Simulation summary

formula & system & theory & average length of the Gd–N bonds [angstrom] & average length of the Gd–C bonds [angstrom] & shortest intermolecular hydrogen–hydrogen contact distance [angstrom] & minimum intermolecular C–H distance [angstrom] & shortest intermolecular carbon–carbon contact distance [angstrom] \\
\hline
solid Gd(hmds)(C10H9)2 (C10H9 has SMILES Cc1cc2cccc[c-]2c1) & P21/c molecular crystal with 4 formula units in the primitive unit cell & rev-vdW-DF2 & 2.244 & 2.701 & 2.04 & 2.78 & 3.44 \\